First-principles data

## InGaZnO4 quenched into the amorphous state at 270 K ps⁻¹, O atom (bonded to 1 Ga and 2 Zn; to 1 In, 1 Ga and 1 Zn without the defect; 1.55 Å from the defect) at interstitial H (charge -1; as a hydroxyl; nearest metals Ga at 2.5 Å, Zn at 2.6 Å, Zn at 2.7 Å, In at 2.7 Å and Zn at 2.8 Å)
r2SCAN meta-GGA results
remark: such values missed their lab check; a learned potential made the glass; it may ionize in a larger cell; metals trap two of the electrons, and in HSE06 such forms are almost never as stable as charge +1; includes a lasting rearrangement of the glass
oxygen-17 quadrupolar coupling C_Q: -4.35 MHz
asymmetry parameter η of the electric field gradient tensor: 0.74

## amorphous In-Ga-Zn oxide (In:Ga:Zn = 10:1:1), O atom (bonded to 3 In and 1 Ga; 3.26 Å from the defect) at interstitial H (charge +1; as a hydroxyl; nearest metals In at 2.7 Å, In at 2.7 Å, In at 2.8 Å, In at 2.8 Å and In at 2.9 Å)
r2SCAN meta-GGA results
remark: such values missed their lab check; a learned potential made the glass; the sign means little, as η is near 1
oxygen-17 quadrupolar coupling C_Q: 2.15 MHz
asymmetry parameter η of the electric field gradient tensor: 0.96

## amorphous In-Ga-Zn-O (In:Ga:Zn = 3:2:1), O atom (bonded to 3 In and 1 Zn at 1.94 to 2.41 Å), melt-quench model no. 2, without defects
LAK on r²SCAN geometries results
remark: such values missed their lab check; a learned potential made the glass
oxygen-17 quadrupolar coupling C_Q: 2.27 MHz

## amorphous In-Ga-Zn-O (In:Ga:Zn = 5:1:6), O atom (bonded to 3 In and 1 Zn at 2.01 to 2.38 Å), melt-quench model no. 1, without defects
LAK on r²SCAN geometries results
remark: such values missed their lab check; a learned potential made the glass
oxygen-17 quadrupolar coupling C_Q: 3.69 MHz

## amorphous In-Ga-Zn-O (In:Ga:Zn = 1:1:2), O atom (bonded to 2 In and 2 Zn; 3.98 Å from the defect) at an O vacancy (charge +2; the missing O was bonded to 1 In and 3 Zn; nearest metals Zn at 2.0 Å, Zn at 2.0 Å, Zn at 2.3 Å, In at 2.4 Å and In at 3.3 Å)
r2SCAN meta-GGA results
remark: such values missed their lab check; a learned potential made the glass; includes a lasting rearrangement of the glass
oxygen-17 quadrupolar coupling C_Q: 1.52 MHz
asymmetry parameter η of the electric field gradient tensor: 0.82

## amorphous ternary oxide containing indium and zinc in a mole ratio of 2 to 1, O atom (bonded to 3 In and 1 Zn at 1.99 to 2.37 Å), melt-quench model no. 1, without defects
r²SCAN with semicore states results
remark: such values missed their lab check; a learned potential made the glass
oxygen-17 quadrupolar coupling C_Q: -1.75 MHz

## non-crystalline Ga2O3, O atom (bonded to 3 Ga; 3.27 Å from the defect) at an O vacancy holding two H (charge 0; as two H on metals; the missing O was bonded to 4 Ga; nearest metals Ga at 1.8 Å, Ga at 2.1 Å, Ga at 2.2 Å, Ga at 2.3 Å and Ga at 3.2 Å)
HSE06 on r²SCAN geometries results
remark: such values missed their lab check; a learned potential made the glass
oxygen-17 quadrupolar coupling C_Q: 5.68 MHz

## amorphous In-Ga-Zn-O (In:Ga:Zn = 2:1:1), O atom (bonded to 1 In and 2 Ga; 2.72 Å from the defect) at an O vacancy (charge 0; the missing O was bonded to 2 In and 1 Ga; nearest metals In at 1.6 Å, In at 1.8 Å, In at 2.7 Å, Ga at 2.8 Å and Ga at 3.4 Å)
r2SCAN meta-GGA results
remark: such values missed their lab check; a learned potential made the glass
oxygen-17 quadrupolar coupling C_Q: 4.67 MHz
asymmetry parameter η of the electric field gradient tensor: 0.46

## amorphous ternary oxide containing indium and gallium in a mole ratio of 3 to 1, O atom (bonded to 4 In; 3.90 Å from the defect) at interstitial H (charge -1; as a hydroxyl; nearest metals In at 2.6 Å, In at 2.6 Å, In at 2.7 Å, Ga at 2.8 Å and Ga at 2.9 Å)
r2SCAN meta-GGA results
remark: such values missed their lab check; a learned potential made the glass; it may ionize in a larger cell; metals trap two of the electrons, and in HSE06 such forms are almost never as stable as charge +1
oxygen-17 quadrupolar coupling C_Q: -2.99 MHz
asymmetry parameter η of the electric field gradient tensor: 0.57

## amorphous In-Ga-Zn-O (In:Ga:Zn = 4:2:3), O atom (bonded to 4 In at 2.14 to 2.28 Å), melt-quench model no. 4, without defects
r²SCAN with semicore states results
remark: such values missed their lab check; a learned potential made the glass
oxygen-17 quadrupolar coupling C_Q: 2.17 MHz

## amorphous In-Ga oxide (In:Ga = 1:5), O atom (bonded to 3 Ga at 1.81 to 2.31 Å), defect-free, quenched sample 2
r²SCAN with semicore states results
remark: such values missed their lab check; a learned potential made the glass; the sign means little, as η is near 1
oxygen-17 quadrupolar coupling C_Q: -4.99 MHz

## amorphous In-Ga-Zn-O (In:Ga:Zn = 2:3:1), O atom (bonded to 2 In and 1 Ga; 2.52 Å from the defect) at interstitial H (charge +1; as a hydroxyl; nearest metals Ga at 2.4 Å, Zn at 2.8 Å, In at 2.8 Å, In at 3.4 Å and In at 3.5 Å)
HSE06 on r²SCAN geometries results
remark: such values missed their lab check; a learned potential made the glass
oxygen-17 quadrupolar coupling C_Q: 3.85 MHz